* bare Mo(110) versus α-cristobalite SiO2(101) with 4.9 NH2 per nm², initial uptake of MoCl5 with no inhibitor, precursor supplied at 10 Pa: transition-state theory on rev-vdW-DF2//r2SCAN+rVV10 (no better than guessing on published processes) (remark: this method missed its lab check on sticking probabilities; first steps on ideal surfaces, not a film's selectivity; the slab has a lower form; this approach missed its lab check on selectivity; uptake on Mo(110) may be too high) log10 of the uptake rate on Mo(110) over that on aminated cristobalite (250 °C) 0.0, log10 of the uptake rate on Mo(110) over that on aminated cristobalite (400 °C) 0.1, log10 of the uptake rate on Mo(110) over that on aminated cristobalite (550 °C) 0.7